LDA predicts that a nanosheet of WMoTe4 [Pmma] (2L) has a valence band maximum below the vacuum level of 5.02 eV.